First-principles data

| Crystal | Symmetry | System | Theory | Theoretical band-gap energy [eV] |
|---|---|---|---|---|
| RuPtP | F-43m | -0.5% biaxial strain in the (110) plane | r2SCAN | 0.00 |